Calculated properties

DFT-r2SCAN gives the (112) Magnéli phase V4O7 surface an ionisation energy of 5.19 eV.
DFT-HSE06 predicts that monoclinic CdBe2Te3 (Cc, #9) has a calculated lowest direct bandgap of 2.97 eV and a calculated energy gap including spin-orbit interaction of 2.40 eV.